crystal; symmetry; theory; absolute difference between the RPA and DFT formation energies [eV atom⁻¹]
SrRu2As2; I4/mmm, tetragonal; derived from r2SCAN and from the RPA on formation and cohesion (on r2SCAN's orbitals); 0.09